DFT results

| crystal | symmetry | case | theory | remark | electron effective mass [m_e] |
|---|---|---|---|---|---|
| tetragonal Sc4InN5 | No. 139 | - | r2SCAN | - | 0.28 |
| orthorhombic Sn4SiGe3O16 | No. 25 | - | PBE | - | 0.20 |
| tetragonal TaPO5 | No. 129 | - | PBE | - | 1.48 |
| Mg2Ge2C2SeS | Fmm2 | - | PBE+D3 | - | 0.35 |
| orthorhombic TiSiO4 | No. 65 | - | PBE | - | 0.84 |
| monoclinic Sn2GeS2Se4 | No. 8 | ultrathin sheet, 2-layer | LDA | doubtful: the gap is so narrow that the bands may be inverted | 0.31 |
| K4IBr2Cl | I4/mmm | - | PBEsol | - | 0.33 |
| rhombohedral BaScAlB2O7 | No. 146 | - | r2SCAN | - | 0.59 |
| monoclinic MoSSe | No. 6 | ultrathin sheet, 2-layer | PBE+D3(BJ) | doubtful | 0.68 |
| monoclinic KLiTa2O6 | No. 5 | - | PBEsol | doubtful | 2.12 |
| monoclinic Ge4STeSe2 | No. 6 | - | PBEsol | - | 0.23 |
| In8Se5S3 | - | ultrathin sheet | PBE | - | 0.20 |
| monoclinic PbGeO3 | No. 12 | - | LDA | - | 0.61 |
| monoclinic Ga2Al2SiO8 | No. 12 | - | PBE | - | 0.37 |
| monoclinic TaAsO5 | No. 15 | - | r2SCAN | - | 0.87 |
| rhombohedral Sb2S3 | No. 166 | ultrathin sheet, thickness 1 layer | PBE+D3(BJ) | - | 0.16 |
| monoclinic Mg2Zn3Cd3O8 | No. 6 | - | r2SCAN | - | 0.20 |
| monoclinic Ge3Sn2SiN8 | No. 6 | - | PBEsol | - | 0.23 |
| monoclinic YSc5N6 | No. 10 | - | r2SCAN | doubtful | 0.23 |
| rhombohedral SnZnSe2 | No. 160 | - | PBE+D3(BJ) | - | 0.34 |
| HfZrO4 | Pban | - | vdW-DF-cx | - | 0.85 |
| monoclinic WMoSe3Te | No. 12 | ultrathin sheet, 2-layer | r²SCAN+D3(BJ) | - | 0.51 |
| YScGeSiO7 | P1 | - | optB86b-vdW | - | 0.53 |
| MgLa2O4 | I4/mmm | - | PBEsol | - | 0.54 |